Simulation summary

Crystal  Symmetry  System  Method  Remark  Result
RhPSe  #198  vacant Se site (Va_{Se})  r2SCAN with HSE06 band edges  further charges may be stable  zero phonon line (electron capture at charge +1) 1.10 eV; relaxation energy (electron capture at charge +1) 0.22 eV; mean phonon energy (electron capture at charge +1) 22 meV; lower bound on the Huang Rhys factor (electron capture at charge +1) 9.9; classical barrier to nonradiative capture (electron capture at charge +1) 0.86 eV; emission peak if radiative (electron capture at charge +1) 0.88 eV
tetragonal TiBaO3  #99  substitutional Cu on the Ti site (Cu_{Ti})  hybrid DFT (HSE06)  further charges may be stable; By its imaginary polar vibration the perfect crystal would distort at 0 K, and these numbers are for the undistorted form  zero phonon line (hole capture at charge -3) 2.75 eV; relaxation energy (hole capture at charge -3) 0.95 eV; mean phonon energy (hole capture at charge -3) 73 meV; lower bound on the Huang Rhys factor (hole capture at charge -3) 13.1; classical barrier to nonradiative capture (hole capture at charge -3) 0.86 eV; emission peak if radiative (hole capture at charge -3) 1.81 eV
DyRbS2  #166  substitutional Zr on the Dy site (Zr_{Dy})  r2SCAN+rVV10 with HSE06 band edges  further charges may be stable  zero phonon line (hole capture at charge 0) 2.45 eV; relaxation energy (hole capture at charge 0) 0.41 eV; mean phonon energy (hole capture at charge 0) 33 meV; lower bound on the Huang Rhys factor (hole capture at charge 0) 12.3; classical barrier to nonradiative capture (hole capture at charge 0) 2.58 eV; emission peak if radiative (hole capture at charge 0) 2.04 eV
RbZn4B3O9  #13  Zn self-interstitial (Zn_{i})  r2SCAN with HSE06 band edges  further charges may be stable  zero phonon line (hole capture at charge 0) 3.12 eV; relaxation energy (hole capture at charge 0) 1.73 eV; mean phonon energy (hole capture at charge 0) 46 meV; classical barrier to nonradiative capture (hole capture at charge 0) 0.28 eV; emission peak if radiative (hole capture at charge 0) 1.39 eV; emission width at 300 K (hole capture at charge 0) 0.79 eV
perovskite YGaO3  Pnma  Zr on Y's site  r2SCAN with HSE06 band edges  further charges may be stable  zero phonon line (hole capture at charge 0) 5.04 eV; relaxation energy (hole capture at charge 0) 1.00 eV; mean phonon energy (hole capture at charge 0) 65 meV; lower bound on the Huang Rhys factor (hole capture at charge 0) 15.3; classical barrier to nonradiative capture (hole capture at charge 0) 4.09 eV; emission peak if radiative (hole capture at charge 0) 4.04 eV
ordered AgGaTe1.5Se0.5  #5  vacant Se site (Va_{Se})  r2SCAN+rVV10 with HSE06 band edges  -  zero phonon line (electron capture at charge 0) 0.79 eV; relaxation energy (electron capture at charge 0) 0.95 eV
Al2Ca3P4  #15  vacant P site (Va_{P}), Wyckoff position 8f (0.16, 0.09, 0.94)  r2SCAN with HSE06 band edges  -  zero phonon line (hole capture at charge 0) 1.40 eV; relaxation energy (hole capture at charge 0) 0.40 eV; mean phonon energy (hole capture at charge 0) 32 meV; lower bound on the Huang Rhys factor (hole capture at charge 0) 12.6; classical barrier to nonradiative capture (hole capture at charge 0) 0.62 eV; emission peak if radiative (hole capture at charge 0) 1.00 eV
CaGe4O9  #5  substitutional N on the O site (N_{O}), position 2a, x/a = 0, y/b = 0.23, z/c = 0  r2SCAN with HSE06 band edges  -  zero phonon line (electron capture at charge 0) 2.66 eV; relaxation energy (electron capture at charge 0) 1.36 eV; mean phonon energy (electron capture at charge 0) 61 meV; lower bound on the Huang Rhys factor (electron capture at charge 0) 22.5; classical barrier to nonradiative capture (electron capture at charge 0) 0.31 eV; emission peak if radiative (electron capture at charge 0) 1.30 eV
Al4CO4  #36  Al antisite on the C site (Al_{C})  r2SCAN with HSE06 band edges  further charges may be stable  zero phonon line (hole capture at charge -1) 3.37 eV; relaxation energy (hole capture at charge -1) 0.56 eV; emission peak if radiative (hole capture at charge -1) 2.82 eV; emission width at 300 K (hole capture at charge -1) 0.56 eV
BeCN2  I-4m2  interstitial N  r2SCAN with HSE06 band edges  -  zero phonon line (electron capture at charge 0) 3.13 eV; relaxation energy (electron capture at charge 0) 0.71 eV; mean phonon energy (electron capture at charge 0) 129 meV; classical barrier to nonradiative capture (electron capture at charge 0) 2.06 eV; emission peak if radiative (electron capture at charge 0) 2.42 eV; emission width at 300 K (electron capture at charge 0) 0.72 eV
MoMg3N4  #31  substitutional Li on the Mg site (Li_{Mg}), position 2a, x/a = 0, y/b = 0.16, z/c = 0  r2SCAN with HSE06 band edges  further charges may be stable  zero phonon line (electron capture at charge 0) 3.45 eV; relaxation energy (electron capture at charge 0) 0.53 eV; mean phonon energy (electron capture at charge 0) 66 meV; lower bound on the Huang Rhys factor (electron capture at charge 0) 8.1; classical barrier to nonradiative capture (electron capture at charge 0) 3.98 eV; emission peak if radiative (electron capture at charge 0) 2.91 eV
Mg2CdSe3  Cc  Li on Cd's site  r2SCAN+rVV10 with HSE06 band edges  further charges may be stable  zero phonon line (electron capture at charge 0) 2.09 eV; relaxation energy (electron capture at charge 0) 0.71 eV; mean phonon energy (electron capture at charge 0) 26 meV; lower bound on the Huang Rhys factor (electron capture at charge 0) 26.8; classical barrier to nonradiative capture (electron capture at charge 0) 0.68 eV; emission peak if radiative (electron capture at charge 0) 1.38 eV